When an isolated slab with 6 metal-atom layers built from bulk antipolar Pbca Hf0.5Zr0.5O2 in the (100) orientation (indexed on a 10.0 × 5.2 × 5.1 Å cell, Hf and Zr in alternate planes, with 1 × (O replaced by 2 Cl) on each face per 27 Å² cell) is calculated with LDA on r2SCAN+rVV10 geometries (remark: not checked against measurements), the surface energy (mean of both faces, relative to the crystal and free HCl and H2O at 0 K) is 1.0 J/m2, the energy relative to the bulk monoclinic (P21/c) phase and free HCl and H2O at 0 K is 299.5 meV per cation, the energy of the crystal that it was cut from relative to the bulk monoclinic (P21/c) phase is 26.8 meV per cation and the magnitude of the difference between its faces' vacuum levels is 0.00 eV.
We ran r2SCAN on r2SCAN+rVV10 geometries on an isolated GeO2(110) slab of 4 cation planes built from the α-PbO2-like Pbcn phase (indexed on a 4.3 × 5.3 × 4.8 Å cell, with 2 HF taken up on each face per 33 Å² cell) (remark: not checked against measurements) and found that its surface energy (mean of both faces, relative to the crystal and free HF at 0 K) is -0.7 J/m2, its energy relative to the bulk rutile (P42/mnm) phase and free HF at 0 K is -58.8 meV per cation, its energy of the crystal that it was cut from relative to the bulk rutile (P42/mnm) phase is 108.8 meV per cation and its energy change from the bare film (per HF taken up, negative if favorable) is -2.140 eV.